r²SCAN gives tetragonal BaLa5S8 (I-4) a mean density of states in a window of roughly ±0.4 eV centred on EF of 0.626 states/eV per atom. r²SCAN predicts that N substituting for O in CaCuO2 (P4/mmm) (1 in 16) has a length of lattice vector a of 3.828 Å, a c of 3.184 Å, an average distance from the impurity site to the 2 nearest atoms of 1.867 Å and a volume change per atom of 0.339 %. HSE gives Al_As (3-fold site) in orthorhombic Cd2GeAs4 (Pnma) (substituted fraction x = 1/16) a calculated max. energy gap near EF of 0.622 eV and a calculated energy gap between occupied and unoccupied states of 0.622 eV. HSE gives a (001) slab of orthorhombic Mn (manganese) (Cmcm) (13.1 Å thick) (remark: doubtful) a work function of 4.52 eV. When Mn (I-43m) is measured, the work function is 3.76 eV (photoelectric).